First-principles data

- interstitially incorporated O close to where an amorphous HfO2 film meets a single layer of WS2, 0.1 Å into the monolayer WS2 from interface 1, bonded to 1 S at charge 0, bonded to 1 H + 1 Hf at charge -2: r²SCAN+rVV10 (remark: one site in one model; a metastable level in HSE06; the same calculation in HSE06 missed its lab check) trap level Et(0/-1) measured from EV of the WS2 monolayer 1.59 eV